We ran DFT-PBEsol on CsLaCdN2 in #36 (remark: without LO-TO splitting) and found that its highest zone-center phonon frequency is 501 cm⁻¹.

We ran PBE+D3(BJ) on HfZrSSe3 in #6 (remark: without LO-TO splitting) and found that its highest zone-center phonon frequency is 299 cm⁻¹.

When W2MoSi6 in #69 is calculated with DFT-PBEsol (remark: without LO-TO splitting), the highest zone-center phonon frequency is 445 cm⁻¹.

When Tl2ZnGeSe4 in #121 is calculated with PET-OMAD-S (machine-learned potential) (remark: without LO-TO splitting), the highest zone-center phonon frequency is 271 cm⁻¹.

We ran DFT-PBE on GaAlS3 in #12 (remark: without LO-TO splitting) and found that its highest zone-center phonon frequency is 398 cm⁻¹.

When RuCoZnGe in F-43m is calculated with DFT-PBEsol (remark: without LO-TO splitting), the highest zone-center phonon frequency is 243 cm⁻¹.

We ran DFT-PBEsol on Sn2GeSi in Cm (remark: without LO-TO splitting) and found that its highest zone-center phonon frequency is 248 cm⁻¹.

We ran MACE-MPA-0 (machine-learned potential) on SrCu2N2 in P2/m (remark: without LO-TO splitting) and found that its highest zone-center phonon frequency is 677 cm⁻¹.

We ran SevenNet-l3i5+D3(BJ) (machine-learned potential) on ZnI2O6 in #143 (remark: without LO-TO splitting) and found that its highest zone-center phonon frequency is 742 cm⁻¹.

When MoSiC2 in #160 is calculated with DFT-PBE (remark: without LO-TO splitting), the highest zone-center phonon frequency is 764 cm⁻¹.

We ran SevenNet-0 (machine-learned potential) on CrSn2 in #181 (remark: without LO-TO splitting) and found that its highest zone-center phonon frequency is 138 cm⁻¹.

When LuZrAu4 in #12 is calculated with PET-MAD-S 1.6 (machine-learned potential) (remark: without LO-TO splitting), the highest zone-center phonon frequency is 173 cm⁻¹.